First-principles data

According to DFT (PBEsol), Sr₂GeO₄ (No. 139) (remark: doubtful: it relaxed to a cell whose proportions differ from the given one's by over 8%) has a cell volume per atom of 12.9 Å3/atom.